DFT results

| Compound | Space group | Case | Theory | Thermopower at 600 K for electron doping of 10²⁰ cm⁻³ within the constant scattering time approximation [μV/K] | n-type conductivity mass at 600 K and a doping level of 10²⁰ cm⁻³ [m_0] | Fermi surface complexity factor at 600 K for an electron concentration of 10²⁰ cm⁻³ | Seebeck coefficient at 600 K and a hole concentration of 10²⁰ cm⁻³ in the constant relaxation time approximation [μV/K] | Hole conductivity effective mass m*c (p = 10²⁰ cm⁻³, T = 600 K) [m_0] | p-type Fermi surface complexity factor Nv*K* at 10²⁰ cm⁻³ and 600 K |
|---|---|---|---|---|---|---|---|---|---|
| ScWB4 | Cmmm | temperature: 600, bands: hse06, doping: 20 | Boltzmann transport at a constant relaxation time (r2SCAN's bands fitted to HSE06's, with spin-orbit coupling) | -67 | 0.20 | 7.8 | -26 | 0.50 | 4.1 |